Computed values

Q: What does HSE06 give for Y on Mo's site beside an adatom of H in free-standing monolayer 2H-MoS2 (remark: the same atoms are lower as another defect; such sites, shapes and spins missed their lab check)?
A: The net Bader charge of Y in the 0 charge state is 1.78 e, the dNN(H–S), q = 0 is 1.34 Å, the out-of-plane height of H above the monolayer's outer atomic plane in the 0 charge state is 1.23 Å, the net Bader charge of H in the 0 charge state is 0.08 e, the net spin magnetic moment (q = -1) is 1 μ_B and the dNN(Y–S), q = -1 is 2.57 Å.